Calculated properties

[PBEsol] diffusion of the Mo self-interstitial along the coincidence interface of tetragonal MoSi2(110) with N-terminated TiN(111), matched at 4:9 surface cells, rotated by 0.1°, TiN strained by 0.9% and 0.6% (remark: the same calculation in r2SCAN missed its lab check; an idealized interface): segregation energy relative to the same defect in bulk MoSi₂ (negative = favourable) = -8.29 eV
[RPBE] diffusion of the Mo self-interstitial along the (103)[010] symmetric tilt grain boundary in C11b MoSi2 (remark: not checked against measurements): segregation energy relative to the same defect in bulk MoSi₂ (negative = favourable) = -2.12 eV